First-principles data

* Co1 Mo1 Ta2 in P4/mmm, tetragonal: r2SCAN with spin–orbit coupling orbital moments (spins along a, Mo) -0.008 μB
* Cs1 Li1 Mo1 O4 in F$\bar{4}$3m, cubic, electrons: HSE06 with spin–orbit coupling Seebeck coefficient at 600 K (doping 1e+18 per cm³) -784 μV/K, Seebeck coefficient at 600 K (doping 1e+19 per cm³) -586 μV/K, Seebeck coefficient at 600 K (doping 1e+20 per cm³) -388 μV/K, Seebeck coefficient at 600 K (doping 1e+21 per cm³) -195 μV/K
* B1 Ba3 O3 P1 in P6$_{3}$/mmc, hexagonal, electrons: HSE06 with spin–orbit coupling highest power factor over relaxation time (900 K) 41 ×10¹⁰ W/(m K² s)
* TaIr2Cu in I4/mmm: r2SCAN quadrupole coupling size (Ir) 320 MHz, highest NQR line (Ir) 160 MHz
* Cu1 Ge2 Sr1 in Cmcm, orthorhombic: r2SCAN (remark: metallic, and in good metals electrons carry most of the heat) transverse sound speed 2.44 km/s, mean sound speed 2.71 km/s, Debye temperature 294 K, minimum lattice thermal conductivity 0.68 W/(m K)
* Ag2 C1 La4 in C2/m, monoclinic: r2SCAN net moment 0.00 μB per atom
* Ir1 O3 Sr1 in C2/c, monoclinic: r2SCAN spin wave stiffness 315 meV Å², exchange stiffness 2.0 pJ/m
* Mg2SiO4 in Cmc21, P on Si's site, in the growth that favours it most: r2SCAN with HSE06 band edges formation energy with Fermi level at valence band top (charge +1) -1.75 eV, formation energy with Fermi level at valence band top (charge 0) 3.21 eV, formation energy with Fermi level at valence band top (charge -1) 7.54 eV
* tetragonal PdO in P42/mmc: HSE06 with spin–orbit coupling undoped Seebeck coefficient (600 K) 106 μV/K, undoped Seebeck coefficient (900 K) 65 μV/K
* SrPdPtAl5 in Imm2: r2SCAN field gradient Vzz (Pt) -1.66 ×10²¹ V/m², field gradient's asymmetry (Pt) 0.57
* Bi1 Sb1 Te3 in P2/m, monoclinic, holes: r2SCAN with spin–orbit coupling (remark: The undoped crystal's own electrons and holes change the coefficient by 10 μV/K or more up to 10¹⁹ per cm³ at 300 K, up to 10²⁰ at 600 K and up to 10²⁰ at 900 K, and the second set's often at heavier doping and lower temperature too. Those values hang on the gap, and on giving electrons and holes the same relaxation time. r2SCAN usually makes a gap too narrow. HSE06 gives these bands a gap of 0.12 eV) Seebeck coefficient at 900 K (doping 1e+21 per cm³) 99 μV/K
* Cl8 Fe2 Sn1 Tl1 in P1, triclinic: r2SCAN+U+rVV10 electron density of states mass 21 m_e, effective density of conduction states at 300 K 2.5e+21 per cm³, distance to the next conduction band of its spin 0.01 eV, hole mass 9.5 m_e, hole density of states mass 5.8 m_e, effective density of valence states at 300 K 3.5e+20 per cm³
* Cs2PbMnF6 in Fm-3m: r2SCAN with spin–orbit coupling orbital moments (spins along [1 1 −1], Mn) 0.005 μB, orbital moments (spins along [1 −1 0], Mn) 0.005 μB
* B3 Ta1 V1 in Cmcm, orthorhombic: r2SCAN width of hyperbolic range 0.00 eV
* As4 Co3 Ni1 in Pm, monoclinic: r2SCAN with spin–orbit coupling orbital moments (spins along [1 0 0.14], Ni) 0.002 μB, orbital moments (spins along [−0.19 0 1], Ni) 0.001 μB
* Bi1 Eu1 O6 Ra2 in C2/m, monoclinic: r2SCAN volume 16.8 Å³ per atom
* Al$_{25}$Si$_{12.5}$O$_{62.5}$ glass (at.%), O$_{\mathrm{i}}$ center, mean over sites: HSE06 (remark: this method missed its lab check; a learned potential made the glass; HSE06 spreads holes too much in silica; only 1 of 6 sites gave a value) vertical level above valence band (charge -1 to 0) -0.07 eV, vertical level below conduction band (charge -1 to 0) 5.75 eV
* β-Al$_{2}$TiO$_{5}$, Si$_{\mathrm{Al}}$ center, in the growth that favours it most: r2SCAN with HSE06 band edges (remark: further charges may be stable) formation energy with Fermi level in mid gap -0.61 eV
* Pd2 Si3 Y3 in Cmcm, orthorhombic: r2SCAN with spin–orbit coupling (remark: The undoped crystal's own electrons and holes change the coefficient by 10 μV/K or more up to 10²¹ per cm³ at 300 K, up to 10²¹ at 600 K and up to 10²¹ at 900 K, and the second set's often at heavier doping and lower temperature too. Those values hang on the overlap, and on giving electrons and holes the same relaxation time. HSE06 gives these bands no gap) undoped Seebeck coefficient (c, 600 K) -5 μV/K, undoped Seebeck coefficient (c, 900 K) -8 μV/K
* Ba2SrAs in R3m: r2SCAN+rVV10 quadrupole coupling size (As) 28.2 MHz, highest NQR line (As) 14.1 MHz
* BaTiO3 in Amm2, Mn on Ti's site, in the growth that favours it most: r2SCAN with HSE06 band edges (remark: By its imaginary polar vibration the perfect crystal would distort at 0 K, and these numbers are for the undistorted form) formation energy with Fermi level in mid gap 0.65 eV
* YMgCrS4 in Imma: r2SCAN with spin–orbit coupling orbital moments (spins along a, Cr) -0.017 μB, orbital moments (spins along b, Cr) -0.017 μB
* C1 Ir1 Pd1 Y2 in P4/mmm, tetragonal: r2SCAN field gradient Vzz (Ir) -75.7 ×10²¹ V/m², field gradient's asymmetry (Ir) 0.00, quadrupole coupling size (Ir) 1494 MHz, highest NQR line (Ir) 747 MHz
* Fe3 Si4 V1 in R3, rhombohedral: r2SCAN with spin–orbit coupling magnetic anisotropy constant 0.12 MJ/m³, magnetic anisotropy energy 0.023 meV per magnetic atom